CoPt3SiGe3 (Pm) was studied in MACE-MPA-0 (machine-learned potential), where its lowest Γ-point phonon frequency excluding acoustic modes (imaginary reported as negative) equals 53.98 cm^-1.
orthorhombic CoFeB$_{2}$ (Pmn2$_{1}$) was studied in PET-OMat-S (machine-learned potential), where its lowest Γ-point phonon frequency excluding acoustic modes (imaginary reported as negative) equals 188.7 cm^-1.
trigonal MgGeN$_{2}$ (P3m1) (+4.5% shear strain between [1-100] and [0001]) was studied in PET-MAD-S 1.6+D3(BJ) (machine-learned potential), where its lowest Γ-point phonon frequency excluding acoustic modes (imaginary reported as negative) equals 166.0 cm^-1.
Within PET-MAD-S 1.6 (machine-learned potential), Mg2Cd2SeTe3 (Amm2) is found to have a lowest Γ-point phonon frequency excluding acoustic modes (imaginary reported as negative) of 29.76 cm^-1.
orthorhombic Ir$_{5}$Re$_{3}$ (Pmm2) was studied in MACE-MPA-0 (machine-learned potential), where its lowest Γ-point phonon frequency excluding acoustic modes (imaginary reported as negative) equals 78.98 cm^-1.
rhombohedral ordered Sc$_{0.5}$In$_{0.5}$N (R$\bar{3}$m) was studied in vdW-DF-cx, where its lowest Γ-point phonon frequency excluding acoustic modes (imaginary reported as negative) equals 138.6 cm^-1.
low quartz (SiO$_{2}$) (+2% uniaxial strain along [1-100]) was studied in rigid-ion Morse (force field), where its lowest Γ-point phonon frequency excluding acoustic modes (imaginary reported as negative) equals 154.7 cm^-1.
Within MACE-MPA-0 (machine-learned potential), tetragonal VNb$_{4}$N$_{5}$ (I4/mmm) is found to have a lowest Γ-point phonon frequency excluding acoustic modes (imaginary reported as negative) of -77.21 cm^-1.
An atomically thin sheet of WSe$_{2}$ (on the lattice of WS2) was studied in revPBE, where its lowest Γ-point phonon frequency excluding acoustic modes (imaginary reported as negative) equals 169.9 cm^-1.
hexagonal ordered Si$_{0.5}$Ge$_{0.5}$ (P$\bar{6}$m2) (+1% uniaxial strain along [11-20]) was studied in Tersoff (force field), where its lowest Γ-point phonon frequency excluding acoustic modes (imaginary reported as negative) equals 124.2 cm^-1.
orthorhombic Sn$_{2}$NiCu$_{2}$Ag$_{3}$ (Pmm2) was studied in DFT-PBEsol, where its lowest Γ-point phonon frequency excluding acoustic modes (imaginary reported as negative) equals 45.71 cm^-1.
Within DFT-PBEsol, anatase TiO2 (I41/amd) is found to have a lowest Γ-point phonon frequency excluding acoustic modes (imaginary reported as negative) of 139.3 cm^-1, a ⟨ε$_{∞}$⟩ of 6.716, a mean long-wavelength refractive index of 2.591 and a birefringence (n$_{e}$ − n$_{o}$) of -0.113. As measured, it has an electronic permittivity of 6.25 (anatase, at 600 nm), a refractive index of 2.52 (anatase, powder, pigment) and a size of the birefringence of 0.073 (anatase, at 589 nm).
Within DFT-PBE, Mg2AsBr (R3m) (at 8 GPa) is found to have a lowest Γ-point phonon frequency excluding acoustic modes (imaginary reported as negative) of 55.89 cm^-1.
orthorhombic GaIn$_{2}$P$_{3}$ (Imm2) (+0.8% uniaxial strain along [010]) was studied in PET-OMAD-S (machine-learned potential), where its lowest Γ-point phonon frequency excluding acoustic modes (imaginary reported as negative) equals 65.30 cm^-1.
Within PET-MAD-S 1.6 (machine-learned potential), antifluorite Li$_{2}$Te is found to have a lowest Γ-point phonon frequency excluding acoustic modes (imaginary reported as negative) of 247.7 cm^-1.
D022 Al$_{3}$Nb (I4/mmm) was studied in PET-OMat-S (machine-learned potential), where its lowest Γ-point phonon frequency excluding acoustic modes (imaginary reported as negative) equals 175.5 cm^-1.
Within PET-OMAD-S+D3(BJ) (machine-learned potential), rhombohedral B$_{3}$Al$_{4}$NAs$_{6}$ (R3m) is found to have a lowest Γ-point phonon frequency excluding acoustic modes (imaginary reported as negative) of 29.64 cm^-1.
Within DFT-PBE, monoclinic AlBN$_{2}$ (Cm) (+0.5% biaxial strain in the (001) plane) is found to have a lowest Γ-point phonon frequency excluding acoustic modes (imaginary reported as negative) of 117.8 cm^-1, a ⟨ε$_{∞}$⟩ of 5.129 and a mean long-wavelength refractive index of 2.265.
Within AM05, an atomically thin sheet of MgCl$_{2}$ (on the lattice of MgBr2) is found to have a lowest Γ-point phonon frequency excluding acoustic modes (imaginary reported as negative) of 146.1 cm^-1.
Within DFT-PBEsol, tetragonal Cd$_{3}$S$_{2}$Se (I$\bar{4}$m2) is found to have a lowest Γ-point phonon frequency excluding acoustic modes (imaginary reported as negative) of 43.02 cm^-1.
trigonal CdGe$_{2}$Br$_{6}$ (P$\bar{3}$m1) was studied in DFT (LDA), where its lowest Γ-point phonon frequency excluding acoustic modes (imaginary reported as negative) equals 18.01 cm^-1.
tetragonal HfTiCN (P4/mmm) (+2% biaxial strain in the (001) plane) was studied in PET-OMat-S (machine-learned potential), where its lowest Γ-point phonon frequency excluding acoustic modes (imaginary reported as negative) equals 212.1 cm^-1.
Within SevenNet-0 (machine-learned potential), tetragonal PbSb$_{2}$Te$_{4}$ (I$\bar{4}$m2) is found to have a lowest Γ-point phonon frequency excluding acoustic modes (imaginary reported as negative) of -89.79 cm^-1.
Within PET-OMat-S (machine-learned potential), trigonal Sn$_{2}$CGe (P3m1) is found to have a lowest Γ-point phonon frequency excluding acoustic modes (imaginary reported as negative) of 32.94 cm^-1.